| formula | space group | method | formation energy per atom [eV atom⁻¹] |
|---|---|---|---|
| Nb2Br3Cl5 | P1 | r2SCAN+D3(BJ)-ATM | -1.46 |